First-principles data

| formula | system | functional | remark | mean energy of the S s level in the conduction band (above the valence band edge) [eV] | bottom of the S s level in the conduction band (above the valence band edge) [eV] | top of the S s level in the conduction band (above the valence band edge) [eV] | filling of the S s level in the conduction band [%] | share on S of the S s level in the conduction band [%] |
|---|---|---|---|---|---|---|---|---|
| 4H-SiC (P63mc) doped with sulfur to 1.3×10²¹ cm⁻³ (2.78% of the silicon sites) | periodic array of neutral dopants, site beside 4 C (hexagonal), at the undoped r2SCAN lattice, site symmetry m, no spin-orbit coupling | r2SCAN | not checked against measurements; another form is close in energy, and other methods may prefer it | 2.66 | 2.22 | 2.93 | 0.0 | 29 |